[DD-PBE0 on HSE06 geometries] diamond cubic Si [Fd3̄m, cubic], substitutional Zn impurity next to a substitutional As impurity, charge +1, spin 1, about C3v symmetry, nucleus: Si with 3 Si at 2.33 to 2.35 Å and 1 Zn at 2.44 Å, 2.44 Å from the atom with the most spin, mean of 3 alike (remark: the ground state is unsure; probably depends on the cell's size): Voronoi spin population of the atom = 0.169 electrons